* H_i in a-InGaZnO4 (quench rate 270 K/ps), charge state +1, H forms a hydroxyl on an O with one Ga (2.00 Å) and two Zn neighbours (2.04, 2.10 Å), nearest other O 2.11 Å from H: r2SCAN (remark: a learned potential made the glass; this method's wavenumbers just missed their lab check) harmonic O-H stretching frequency 3431 cm^-1, d(O–H) 0.983 angstrom, QB(H) 0.60 e